Calculated properties

carborundum (SiC) (No. 216), substitutional Mg on the Si site at the Si-core 30° Shockley partial, Burgers vector 1/6⟨112⟩, line along ⟨110⟩, glide plane (111), core structure: glide set, with its core atoms paired along the line, one defect per 12.3 Å of line; dielectric-dependent r2SCAN hybrid on r2SCAN geometries (remark: the same calculation in r2SCAN missed its lab check in Si); Eb to the dislocation (Eb > 0 attractive), EF at midgap, q_core = 0, q_bulk = -1: 2.51 eV
amorphous form of ZrF4, reaction Zr(C2H5)2* + F* + C2H6(g) → Zr(C2H5)3* + HF(g) at a top Zr atom (originally bonded to 6 F), 1.39 nm^2 surface supercell; rev-vdW-DF2//r2SCAN+rVV10 (remark: not checked against measurements; one site of one small amorphous model); reaction energy of ligand uptake: 2.79 eV
SrHfO3 (perovskite, 8 f.u. cell, 1 Zn in place of Sr), zero stress, Pm; r2SCAN+rVV10 (remark: not checked against measurements); relative contribution of O orbitals to the VB edge: 0.95; Hf contribution to the conduction band minimum: 0.41; O contribution to the conduction band minimum: 0.24; Zn contribution to the conduction band minimum: 0.24; Sr contribution to the conduction band minimum: 0.12
gaseous HfCl4(OH2), name: aquatetrachlorohafnium; G0W0@ωB97X-D3(BJ)//ωB97X-D3(BJ) (remark: not checked against measurements); binding energy of occupied level 7 counted down from the HOMO, degenerate levels counted once: 13.8 eV; binding energy of occupied level 8 counted down from the HOMO, degenerate levels counted once: 15.3 eV; binding energy of occupied level 9 counted down from the HOMO, degenerate levels counted once: 17.6 eV; binding energy of occupied level 10 counted down from the HOMO, degenerate levels counted once: 21.2 eV; binding energy of occupied level 11 counted down from the HOMO, degenerate levels counted once: 24.4 eV; binding energy of occupied level 12 counted down from the HOMO, degenerate levels counted once: 24.8 eV
rearranged bare monoclinic ZrO2(001) after replacement of 2.8 O/nm² with 2 Cl each, 1.07 nm^2 surface supercell; r2SCAN+rVV10 (remark: a rebuilt layer, which a real surface needn't reach); ΔE_vac vs. the unmodified surface (referenced to the potential deep in the slab): 0.29 eV
an adlayer of Cp on Al-terminated Ni2Al3(10-11), 1.93 nm² cell; r2SCAN+rVV10//rev-vdW-DF2 (remark: not checked against measurements); average formation energy per adsorbate with respect to CH4 and H2 gases, 0.5 adsorbates/nm²: 5.03 eV; average formation energy per adsorbate with respect to CH4 and H2 gases, 1.0 adsorbates/nm²: 5.12 eV; average formation energy per adsorbate with respect to CH4 and H2 gases, 1.6 adsorbates/nm²: 5.21 eV; average formation energy per adsorbate with respect to CH4 and H2 gases, 2.1 adsorbates/nm²: 5.24 eV; average formation energy per adsorbate with respect to CH4 and H2 gases, 2.6 adsorbates/nm²: 5.36 eV; average formation energy per adsorbate with respect to CH4 and H2 gases, 3.1 adsorbates/nm²: 5.46 eV
periodically repeated stack of (100)-oriented TiO2 and GeO2 layers on a common anatase lattice, 2 and 1 cation planes in turn, stress-free, space group Imma, the ideal anatase cell's axes; PBEsol on r2SCAN+rVV10 geometries (remark: not checked against measurements); mean Born dynamical charge of titanium in the a direction: 5.72 e; average Born effective charge of Ti along the b axis: 6.30 e; average c-axis Born charge of titanium: 5.32 e; mean Born dynamical charge of germanium in the a direction: 5.19 e; average Born effective charge of Ge along the b axis: 4.32 e; average c-axis Born charge of germanium: 4.30 e
first TS of Si-N bond scission by the HF2⁻ ion in aqueous solution (SiF3-NHSiH3 cluster model of silicon nitride), 6 further explicit waters, etchant at 1 mol/L, associative path; at this point: Si-O forms; ωB97M-V/SMD//B3LYP-D4 (remark: the vibrations don't confirm a saddle); WBI(Si–N_leaving): 0.87; intrinsic atomic orbital (IAO) charge on the Si center: 2.06 e; IAO atomic charge on the departing N atom: -1.20 e
the gas-phase ligand exchange SiBr2(CH3)2 + Al(CH3)3 → SiBr(CH3)3 + Al(CH3)2Br; CCSD(T)//ωB97X-D3(BJ) (remark: not checked against measurements); H(products) − H(reactants) at 298 K: -81.4 kJ/mol
SiO2(101) (α-cristobalite) with a surface F density of 4.9 nm⁻², recoil ejection of Si from the surface, Si sitting 2.44 Å below the top atom, 4-fold coordinated to substrate O, one run after a 32.23 eV kick straight out along the normal, lateral cell area 1.63 nm², 0 K; r2SCAN molecular dynamics; local magnetic moment in the atomic spheres of the Si at 34.25 fs: 0.22 μ_B; local magnetic moment in the atomic spheres of the Si at 42.48 fs: 0.31 μ_B; local magnetic moment in the atomic spheres of the Si at 50.21 fs: 0.35 μ_B; local magnetic moment in the atomic spheres of the Si at 60.47 fs: 0.41 μ_B; local magnetic moment in the atomic spheres of the Si at 71.51 fs: 0.44 μ_B
monoclinic hafnium dioxide (No. 14), Ba-for-Hf substitution paired with interstitial Cu, charge -3, atom: Cu with 3 O at 1.94 to 2.47 Å and 4 Hf at 2.57 to 2.78 Å, part of the defect; DFT (r2SCAN); net Bader charge on Cu in the ground state: -0.07 e
Ba-Ta co-doped m-Hf0.5Zr0.5O2 (P21/c), 3.12 cat% Ba and 6.25 cat% Ta, no applied stress, one SQS realization with cell contents Zr15Hf14Ta2BaO64; hybrid DFT (HSE06) (remark: not checked against measurements); calculated energy band gap (counting any defect levels): 4.9 eV
Al2O3(0001) (α phase) with a hydroxylated surface of 5.1 terminal and 5.1 bridging OH per square nanometre, etch step *Al + *OH + HCl(g) → *Al-Cl + H2O(g) (HCl turning OH into H2O), supercell cross-section 1.37 nm²; HSE06-D3(BJ)//r2SCAN+rVV10 (remark: not checked against measurements; a barrierless path may exist; a higher saddle may lie on the way; the saddle covers only a later part of the step); energy barrier measured from the path's initial state: 0.05 eV; ΔETS vs. isolated reactants: -0.73 eV; effective barrier (largest energy rise from an earlier to a later state along the pathway, including desorption): 0.73 eV
wurtzite AlN (P63mc), Ca on Al's site next to Ge on Al's site, charge 0, atom: Ge with 4 N at 1.81 to 1.89 Å, part of the defect; DFT (r2SCAN); net Bader charge on Ge in the ground state: 2.03 e
elementary step Al(CH3)3Br* → Al(CH3)2Br* + CH3* on the Al-terminated D0₂₃-ZrAl3(110) slab; harmonic transition-state theory on r2SCAN+rVV10//rev-vdW-DF2 (remark: the same calculation in rev-vdW-DF2 missed its lab check on barriers; further bonds break past the saddle); log10 of the forward rate coefficient in s⁻¹ at 200 °C: 8.0; log10 of the forward rate coefficient in s⁻¹ at 300 °C: 8.7; log10 of the forward rate coefficient in s⁻¹ at 400 °C: 9.2; lg(k_rev/s⁻¹) at 300 °C, site-normalised, unit coverages: 3.2
intermediate in the aqueous oxidation of the Si-H bond of Si(SiH3)2F-H (a cluster model of silicon) by H2O2 with HCl, 3 further explicit waters, etchant at 1 mol/L, its parts already together, multistep oxidation; at this point: adduct; B3LYP-D4/C-PCM; Si(central)–H(leaving) bond length: 1.490 Å; d(Si–O) of the new bond: 1.960 Å; angle of the new bond relative to the bond to the leaving group: 80 deg